Computed values

Q: What does r2SCAN give for the neutral V_Ni defect in Heusler NbNi2Sn (32-atom host supercell)?
A: The density of states within about 0.4 eV of the Fermi energy is 0.603 states/eV per atom.

Task: estimate the PBEsol result for the Fe_Pt defect in Cu3Au-type PtCu3 (11.1% Fe substitution).
Answer: density of states within about 0.4 eV of the Fermi energy 0.512 states/eV per atom, near-EF spin polarization -23.09 %, cell spin magnetic moment 3.73 μ_B and maximum site-projected spin moment 2.952 μ_B

Q: What does vdW-DF-C09 give for Al substituting for Cd in Cs2Cd2AsBi in P4mm (1 in 8)?
A: The density of states within about 0.4 eV of the Fermi energy is 0.128 states/eV per atom.

Q: What does PBEsol give for the Ta_Ti defect in TiPtCu4 in F-43m (1/4 substitution)?
A: The density of states within about 0.4 eV of the Fermi energy is 0.485 states/eV per atom.

Task: estimate the PBEsol+D4 result for the neutral Au_U defect in UAu2Al2 in Cmme (30-atom host supercell) (remark: not the ground state).
Answer: density of states within about 0.4 eV of the Fermi energy 1.451 states/eV per atom, near-EF spin polarization 64.28 %, cell spin magnetic moment 12.74 μ_B and maximum site-projected spin moment 2.262 μ_B

Task: estimate the r2SCAN result for a neutral Nb-on-Au antisite in Nb5Au2 in I4/mmm (35-atom cell).
Answer: density of states within about 0.4 eV of the Fermi energy 0.886 states/eV per atom

Task: estimate the rev-vdW-DF2 result for Cl substituting for P (8-fold site) in WP2 in C2/m (12.5% Cl).
Answer: density of states within about 0.4 eV of the Fermi energy 0.357 states/eV per atom

Task: estimate the r2SCAN result for In substituting for Ti in Ti2GaN in P63/mmc (6.25% In).
Answer: density of states within about 0.4 eV of the Fermi energy 0.431 states/eV per atom